Calculations on monoclinic HfGeSi2O8 (space group Pm) with SevenNet-0 (machine-learned potential) yield a wavenumber of the lowest-lying optical phonon at the Brillouin zone centre (negative if imaginary) of 111.4 1/cm.

Calculations on triclinic AgGeF6 (space group P-1) with r2SCAN meta-GGA (remark: doubtful: it includes the strain energy of another functional's geometry) yield an E_form of -2.1 eV per atom.

Calculations on TaWS4 (space group P-6m2) (+2% biaxial strain in the (0001) plane) with rev-vdW-DF2 yield a calculated band gap of 0.0 eV.

With PET-OMat-S (machine-learned potential), we obtain for tetragonal ordered HgTe0.5S0.5 (space group P-4m2) (remark: without LO-TO splitting) a highest optical phonon frequency at Γ of 194 1/cm.

With r2SCAN+rVV10, we obtain for Pb2Zr2Se3Te3 (space group Amm2) a N(E) within ~0.2 eV of EF of 0.159 states/eV per atom.

With SevenNet-0 (machine-learned potential), we obtain for orthorhombic Li2ZnGe (space group Cmcm) a Hill shear modulus of 18.45 GPa, a Young's modulus E in the Hill approximation of 46.76 GPa, a Hill-averaged Poisson ratio of 0.268, a longitudinal sound velocity vl (polycrystalline) of 3.961 km s⁻¹, a polycrystalline shear wave velocity of 2.231 km s⁻¹ and an elastic Debye temperature θD of 287.3 K.

With GW (G0W0 from PBE), we obtain for tetragonal RbLiMgF4 (space group P4/mmm) (pressure: 8 GPa) a calculated Eg (direct) of 9.689 eV.

Calculations on MgAg2 (space group Cmcm) (at 12 GPa) with GGA-PBEsol yield a wavenumber of the lowest-lying optical phonon at the Brillouin zone centre (negative if imaginary) of 78.01 1/cm.

Calculations on a freestanding sheet of CdCl2 with HSE06 hybrid DFT yield a calculated band gap of 5.5 eV.

Calculations on a freestanding sheet of NbSSe with PET-OMat-S (machine-learned potential) yield a wavenumber of the lowest-lying optical phonon at the Brillouin zone centre (negative if imaginary) of 154.3 1/cm.

Calculations on trigonal Cu2Al3 (space group P-3m1) (+0.8% (0001) biaxial strain) with r2SCAN meta-GGA yield a wavenumber of the lowest-lying optical phonon at the Brillouin zone centre (negative if imaginary) of 122.7 1/cm.

With PET-OMat-S (machine-learned potential), we obtain for GaAl2As3 (space group I-4m2) a mean atomic volume of 24 Å3/atom.

With PBE+D3(BJ), we obtain for Mo4SSe7 (space group Cm) (at 3 GPa) a maximum distance from S to its first-shell neighbors of 2.399 Å and a ΔV/V0 of -4.793 %.

Calculations on 2H-WTe2 (space group P63/mmc) with DFT-LDA yield a calculated Eg (direct) of 1.107 eV.

With GGA-PBE, we obtain for tetragonal ReNi4 (space group I4/m) (remark: doubtful) a N(E) within ~0.2 eV of EF of 0.590 states/eV per atom.

With optB88-vdW, we obtain for orthorhombic Pt7Si4 (space group Imm2) (pressure: 2 GPa) a mean atomic volume of 15 Å3/atom.